| compound | space group | system | functional | remark | result |
|---|---|---|---|---|---|
| Hf2CuGe4 | Cmcm | r2SCAN structure, axes c < a < b | HSE06 + Boltzmann transport with a constant mean free path | not checked against measurements | transverse orbital magnetoresistance Δρ/ρ (averaged over three axes, with field times mean free path at 100 T nm) 3.9 %; transverse orbital magnetoresistance Δρ/ρ (averaged over three axes, with field times mean free path at 1000 T nm) 84 %; longitudinal orbital magnetoresistance Δρ/ρ (averaged over three axes, with field times mean free path at 100 T nm) 2.1 %; longitudinal orbital magnetoresistance Δρ/ρ (averaged over three axes, with field times mean free path at 1000 T nm) 25 % |
| Cu2O(100) with 5.6 bridging OH per nm² (a model of copper's native oxide) | - | H2O adsorbed on a full inhibitor layer of butanethiol (bound by BuSH + OH* → C4H9S* + H2O; 5.6 per nm²), 1.43 nm² cell | transition-state theory on optB88-vdW//r2SCAN+rVV10 | r2SCAN+rVV10 missed its lab check on layers' densities and losses | Arrhenius activation energy of molecular desorption (250 °C) 0.05 eV; log10 of the rate constant of molecular desorption in s⁻¹ (150 °C) 12.5; log10 of the rate constant of molecular desorption in s⁻¹ (250 °C) 12.6; log10 of the rate constant of molecular desorption in s⁻¹ (350 °C) 12.7; log10 of the rate constant of molecular desorption in s⁻¹ (450 °C) 12.7 |
| α-cristobalite SiO₂(101) slab bearing 4.9 single silanols (≡Si-OH) per square nanometer of surface | - | band of the Si-O stretch of OH bonded to Si (mixed with the bend of OH bonded to Si; motion of the slab's own bonds; 3 modes per cell) at the reacting site before the step Hf-O-H* + HfCl4 → Hf-O-HfCl3* + HCl (earlier: HfCl4 binds at O-H and loses Cl as HCl, then H2O replaces the grafted group's Cl with OH, releasing HCl (three times)), cell area 1.6 nm² | GGA-PBEsol | - | mean length of the stretching bonds 1.628 Å |
| NaCl-type Ga₀.₇₅Sc₀.₂₅N with Al substituting 33.3% of the cations | - | fully relaxed Ga₂₀Al₁₆Sc₁₂N₄₈ supercell, one special quasi-random structure | GGA-PBEsol | - | lattice constant a 4.240 Å |
| amorphous InGaZnO_x (In/Ga/Zn molar ratio 3/2/1) | - | In atom (bonded to 6 O at 2.11 to 2.32 Å), defect-free quenched configuration #2 | r²SCAN | such values missed their lab check, which had only other elements; a learned potential made the glass | quadrupole coupling C_Q of ¹¹⁵In 211 MHz; field-gradient asymmetry η 0.32 |
| 4-layer WSe₂ slab with the stacking sequence AbA BcB CbC AcA | - | site letters run upward through the stack, cations lowercase and anions uppercase | HSE06 on r2SCAN+rVV10 geometries | not checked against measurements | valence band maximum relative to the vacuum above (at Γ) -5.225 eV; share of the valence band maximum on layer 1 from the bottom 9 %; share of the valence band maximum on layer 2 from the bottom 41 %; share of the valence band maximum on layer 3 from the bottom 41 %; share of the valence band maximum on layer 4 from the bottom 9 %; conduction band minimum relative to the vacuum above (at 0.53 of the way from Γ to K) -3.552 eV |
| gas-phase dissociation AlMe(NMe3) → AlMe + NMe3 | - | - | r2SCAN-D4//ωB97X-D3(BJ) | not checked against measurements | bond dissociation energy at 0 K 0.61 eV |
| zinc-blende BAs | - | antimony replacing boron, net charge +1, 1 unpaired e⁻, 1E20 defects/cc, free-carrier scattering omitted | PBEsol (partly with r2SCAN force constants) + T-matrix and Boltzmann transport | the same calculation in r2SCAN missed its lab check on dopants that give free carriers; leaves out scattering by the defect's spin or reorientation; from a small supercell, whose images affect the defect strongly | mean phonon-defect scattering rate (1.5 THz) 20 ns⁻¹; mean phonon-defect scattering rate (2 THz) 330 ns⁻¹; mean phonon-defect scattering rate (3 THz) 32 ns⁻¹; mean phonon-defect scattering rate (4 THz) 73 ns⁻¹; mean phonon-defect scattering rate (6 THz) 60 ns⁻¹; mean phonon-defect scattering rate (8 THz) 67 ns⁻¹ |
| cyclo[CH(SiCl₃)CHCHCHCH]* ⟶ (Cp)* + SiCl₃* on Mo₃Si(110) with Si termination | - | - | RPBE//rev-vdW-DF2 | not checked against measurements | reaction energy (each species adsorbed separately) -0.92 eV |
| NiAl | Pm-3m | unsupported 3-nm-thick nanosheet with (100) faces, made, 21 atomic layers, symmetric Al termination | r²SCAN | not checked against measurements | excess energy over the bulk crystal (0 K, surplus atoms referred to Al metal) 0.072 eV/atom; excess energy per nominal surface area (0 K, surplus atoms referred to Al metal) 1.49 J/m² |
| an isolated pair of neutral Be and Pd atoms | - | lowest electronic state found, relative to the separate atoms | scalar-relativistic LDA | not checked against measurements | interaction energy (1.5 Å apart) -1.550 eV; interaction energy (1.6 Å apart) -2.543 eV |
| Si(100)-(2×1), with one Cl on each dimer atom | - | reaction Si2H6 → SiH2(SiH3)* + H* (opening one of the surface's Si-Si bonds), 1.18 nm² cell | optB88-vdW//r2SCAN+rVV10 | not checked against measurements | reaction energy (from the separated reactants to the adsorbed products) 0.53 eV |
| gaseous AsH2(iPr) | - | name: isopropylarsine | ωB97M-V without VV10//ωB97X-D3(BJ) | - | dipole moment 1.03 D |
| one Pd atom on free-standing monolayer h-BN with a 21.8° tilt boundary of pentagons and heptagons, with B-B bonds | - | where it lands from below | r2SCAN+rVV10 | - | Bader charge of Pd 0.13 e; Hirshfeld moment of Pd 0.00 μB; net spin moment 0 μB; shortest Pd-B distance 2.28 Å |
| HfO₂ (polar orthorhombic Pca2₁) doped with Mg on 3.12% of the cation sublattice and charge-balanced by vacancies on 1.56% of O sites | - | (111) layer strained biaxially by -2%, random alloy modelled by a single Hf₃₁MgO₆₃ SQS, no domain walls, long axis as 1 and polarization direction as 3, fluorite taken as the nonpolar reference | GGA-PBEsol | not checked against measurements | piezoelectric constant e33 -1.54 C/m²; piezoelectric constant e31 -1.08 C/m²; piezoelectric constant e32 -1.41 C/m²; piezoelectric constant e15 -0.15 C/m²; piezoelectric constant e24 0.69 C/m² |
| thermal ALD of ruthenium on Ru(0001) with RuCl₄ as the precursor, followed by O₂ and then CH₃OH | - | doses: 10 Pa for 2 s then 100 Pa for 10 s then 100 Pa for 10 s, with 5 s purges | a mean-field microkinetic model on r2SCAN+rVV10//rev-vdW-DF2 (worse than guessing on published processes) | this model missed its lab check; the precursor may be bound too weakly, as this method favours another spin; no growth of Ru, with solid RuO2 favoured; that may be false, as this functional puts deposition too far uphill; the outcome rests on a by-product's vapour pressure, which is very unsure | net Ru growth per cycle (400 °C) 0.00 atoms/nm² |
| 3C-SiC (F-43m) with Sn on 6.25% of the C sites (3.0×10²¹ cm⁻³) | - | periodic array of neutral dopants, at the undoped r2SCAN lattice, no spin-orbit coupling | HSE06 on r2SCAN geometries | not checked against measurements | number of free carriers per dopant in the host's bands 0.00; calculated band gap of the undoped host 2.223 eV; calculated gap between the doped cell's filled and empty bands (at the sampled k-points) 0.283 eV |
| amorphous InGaZnO_x (In/Ga/Zn molar ratio 2/1/2) | - | O atom (bonded to 3 In and 1 Zn; 3.10 Å from the defect) at an O vacancy holding one H (charge -1; as H on metal; the missing O was bonded to 3 In; nearest metals In at 2.1 Å, In at 2.1 Å, In at 2.2 Å, Ga at 3.3 Å and In at 3.3 Å) | r²SCAN | such values missed their lab check; a learned potential made the glass; metals trap two of the electrons, and in HSE06 such forms are almost never as stable as charge +1 | quadrupole coupling C_Q of ¹⁷O -2.34 MHz; field-gradient asymmetry η 0.21 |
| N on O's site in amorphous InGaZnO4 of low density (5.24 g/cm³) | - | at an O site originally bonded to Ga at 1.83 Å, Zn at 1.98 Å, In at 2.05 Å, Fermi level at the conduction band minimum, against ½N2 and ½O2 | DD-PBE0 | a learned potential made the glass; not checked against measurements, and a related check on crystals missed; one site in one model | formation energy (charge +1) 7.13 eV; formation energy (charge -1) 3.21 eV |
| one V atom on free-standing monolayer 1H-WS2 with one S vacancy in the upper face | - | where it lands from above, in a periodic sheet of 80 atoms | r2SCAN+rVV10 | - | highest filled level relative to the vacuum (on the atom's side) -5.19 eV; lowest empty level relative to the vacuum (on the atom's side) -4.05 eV |
| amorphous In-Zn oxide (In:Zn = 1:3) | - | In atom (bonded to 6 O; 3.31 Å from the defect) at interstitial H (charge -1; as H on metal; nearest metals Zn at 1.6 Å, Zn at 1.7 Å, Zn at 2.6 Å, Zn at 2.6 Å and Zn at 2.8 Å) | r²SCAN | not checked against measurements; a learned potential made the glass; usually not the lowest form at this charge; includes a lasting rearrangement of the glass; without the cell's charged background, about 0.2 eV higher per unit of positive charge; with the core hole its sign may differ | initial-state In 1s binding-energy shift (relative to its element's mean in the defect-free film) -0.18 eV; initial-state In 1s binding-energy shift (relative to the same atom without the defect) 0.17 eV |
| layer of atomic O on the Al-terminated Al3Ta(110) surface | - | O at a coverage of 10.0 × 10¹⁸ atoms m⁻² | rev-vdW-DF2 | this method missed its lab check on pure metals; metastable, as a structure with one of the layer's atoms under the surface lies lower | mean adsorption energy per O atom (O taken from gaseous H2O minus H2, negative if exothermic) -1.60 eV |
| zinc blende AlN with Mg on 16.7% of the cation sites and Ti on 16.7% of the cation sites | - | stress-free, one quasi-random Al32Mg8Ti8N48 cell | r2SCAN+rVV10 | - | mean Bader charge of Al 2.49 e; mean Bader charge of Ti 2.02 e; mean Bader charge of Mg 1.69 e; mean Bader charge of N -2.28 e |
| gas-phase ion-pair formation e⁻ + c-C3F6 → C3F5⁺ (SMILES F[C]1C(F)(F)C1(F)F) (rearranged) + F⁻ + e⁻ | - | parent molecule: hexafluorocyclopropane | r2SCAN-D4//ωB97X-D3(BJ) | not checked against measurements | thermochemical threshold energy at 0 K 8.00 eV |